Calculated properties

r²SCAN+rVV10 run on C6H6BrClKNO3S (space group P21/c) finished: c-axis electron effective mass = 2.0 m₀, m_e*[010] = 3.6 m₀
r2SCAN run on V4AlC2Sb (space group P-6m2) finished: elastic stiffness C11 = 286 GPa, elastic stiffness C12 = 102 GPa, elastic stiffness C13 = 109 GPa, elastic stiffness C33 = 257 GPa, elastic stiffness C44 = 66.1 GPa
r2SCAN run on WMo4Al (space group C2/m) finished: mean Bader basin volume V_Bader of W = 17.1 Å^3, mean Bader basin volume V_Bader of Mo = 16.5 Å^3, mean Bader basin volume V_Bader of Al = 10.1 Å^3
r²SCAN+rVV10 run on LiBaCeSe3 (space group Cmcm) finished: mean Bader basin volume V_Bader of Li = 3.6 Å^3, mean Bader basin volume V_Bader of Ba = 28.0 Å^3, mean Bader basin volume V_Bader of Ce = 21.1 Å^3, mean Bader basin volume V_Bader of Se = 38.4 Å^3
r²SCAN+rVV10 shifted to the HSE06 gap run on K6CoS4 (space group P63mc) finished: photon energy hν at the 1 per micron onset of direct absorption = 3.00 eV, calculated offset of the absorption onset above the band gap = 0.09 eV, photon energy hν at the 10 per micron onset of direct absorption = 3.33 eV, 589 nm absorption coefficient due to k-conserving transitions = 0.00 per μm, theoretical maximum power conversion efficiency of a 0.5 μm thick solar cell from direct absorption = 4.6 %
r2SCAN run on ScFe4Zn8 (space group I4/mmm) finished: EFG V_zz (Sc) = 3.13 ×10²¹ V/m², (V_xx − V_yy)/V_zz at the Sc site = 0.00, abs(C_Q) for Sc = 16.7 MHz, max. NQR freq. (Sc) = 3.57 MHz, EFG V_zz (Fe) = -8.70 ×10²¹ V/m², (V_xx − V_yy)/V_zz at the Fe site = 0.35
r2SCAN run on Sr3MgZn2 (space group P4/mmm) finished: interband ε_2 averaged over 800–2500 nm = 24
r²SCAN+rVV10 run on LaAgPoS (space group R-3m) finished: distance between the nearest lanthanum and sulfur atoms = 2.83 Å, distance between the nearest silver and polonium atoms = 2.91 Å